DFT results

r²SCAN+rVV10 gives the reaction O-H* + MoF6 → O-MoF5* + HF (with that O pulled off the surface) on OH-covered m-HfO2(-111) (terminal hydroxyls: 2.3 nm⁻², bridging hydroxyls: 2.3 nm⁻²) (1.31 nm² surface unit cell) a transition-state Bader charge of the reacting H atom of 0.67 e, a transition-state Bader charge of the reacting Mo atom of 3.06 e and a transition-state Bader charge of the reacting F atom of -0.75 e.
r²SCAN+rVV10 predicts that the reaction C6H11O* + H* → C6H12O at a full inhibitor layer of 3-hexyne (bound by hexyne + H* → C6H11*; 3.1 per nm²) on TiN(111) surface with a full O monolayer at bulk-continuation N sites, one in three O present as O-H (1.62 nm² surface unit cell) has a transition-state Bader charge of the reacting H atom of 0.62 e.
r²SCAN+rVV10 gives the reaction [C9H21NO3Si]H* + Hf(NMe2)4 → [C9H21NO3Si]Hf(NMe2)3* + HNMe2 (Hf(NMe2)4 = tetrakis(dimethylamido)hafnium) at a full inhibitor layer of (3-aminopropyl)triethoxysilane (bound by APTES → SiC9H22NO3* + H*; 1.7 per nm²) on amorphous Si3N4 with surface densities of 4.3 NH2 and 4.3 NH per nm² (1.16 nm² surface unit cell) (remark: an unconfirmed saddle; one patch of a glass that a learned potential made; the reference layer relaxed to a lower form; the slab has a lower form) a transition-state Bader charge of the reacting H atom of 0.46 e and a transition-state Bader charge of the reacting Hf atom of 2.49 e.
r²SCAN+rVV10 gives the reaction O-H* + Hf(NMe2)4 → O-Hf(NMe2)3* + HNMe2 (Hf(NMe2)4 = tetrakis(dimethylamido)hafnium) at a full inhibitor layer of acetylacetone (enol) (bound by Hacac + OH* → C5H7O2* + H2O; 2.5 per nm²) on disordered RuO2 layer on Ru(0001), with 3.8 OH per nm² (a model of ruthenium's native oxide) (1.57 nm² surface unit cell) (remark: its electronic state is in doubt; one patch of a glass that a learned potential made) a transition-state Bader charge of the reacting H atom of 0.58 e, a transition-state Bader charge of the reacting Hf atom of 2.51 e and a transition-state Bader charge of the reacting N atom of -1.20 e.
r²SCAN+rVV10 gives the reaction O-H* + Ru(tmm)(CO)3 → O-Ru(CO)3(tmm·H)* (Ru(tmm)(CO)3 = tricarbonyl(trimethylenemethane)ruthenium) at a full inhibitor layer of bis(dimethylamino)dimethylsilane (bound by SiMe2(NMe2)2 + H* → SiC4H12N* + C2H7N; 2.0 per nm²), less one molecule per cell, on amorphous MoO3 with 4.1 OH per nm² (a model of molybdenum's native oxide) (1.46 nm² cell) (remark: an unconfirmed saddle; one patch of a glass that a learned potential made) a transition-state Bader charge of the reacting H atom of 0.36 e, a transition-state Bader charge of the reacting Ru atom of 0.94 e and a transition-state Bader charge of the reacting C atom of -0.25 e.
r²SCAN+rVV10 predicts that the reaction [C6H5N]H* + Mo(NMe2)4 → [C6H5N]Mo(NMe2)3* + HNMe2 (Mo(NMe2)4 = tetrakis(dimethylamido)molybdenum) at a full inhibitor layer of aniline (bound by aniline → C6H6N* + ½ H2; 2.7 per nm²), less one molecule per cell, on bare W(110) (1.48 nm² cell) has a transition-state Bader charge of the reacting H atom of 0.47 e and a transition-state Bader charge of the reacting Mo atom of 1.97 e.
r²SCAN+rVV10 predicts that the reaction O-H* + TiCl4 → O-TiCl3* + HCl at a full inhibitor layer of (dimethylamino)trimethylsilane (bound by SiMe3(NMe2) + H* → SiC3H9* + C2H7N; 3.4 per nm²), less one molecule per cell, on a-TiO2 with an OH site density of 4.1 sites/nm² (1.46 nm² surface unit cell) (remark: one patch of a glass that a learned potential made) has a transition-state Bader charge of the reacting H atom of 0.52 e, a transition-state Bader charge of the reacting Ti atom of 2.15 e and a transition-state Bader charge of the reacting Cl atom of -0.57 e.
r²SCAN+rVV10 predicts that the reaction O-H* + Cu(hfac)2 → O-Cu(hfac)* + Hhfac (Cu(hfac)2 = bis(hexafluoroacetylacetonato)copper) at a full inhibitor layer of (dimethylamino)trimethylsilane (bound by SiMe3(NMe2) + H* → SiC3H9* + C2H7N; 2.8 per nm²) on a-SiO2 with an OH site density of 4.1 sites/nm² (1.45 nm² surface unit cell) (remark: one patch of a glass that a learned potential made; the slab has a lower form) has a transition-state Bader charge of the reacting H atom of 0.67 e and a transition-state Bader charge of the reacting Cu atom of 1.23 e.